{"compound": "AuBr", "system": "I substituting for Br in a sheet, 1 in 18", "method": "LDA", "remark": "doubtful", "electron affinity (EA) [eV]": 3.10}
{"compound": "tetragonal Zn2SO", "space_group": "P4/mmm, tetragonal", "system": "(110) surface plane, 9.5-Å-thick slab", "method": "GGA-PBE", "electron affinity (EA) [eV]": 4.77}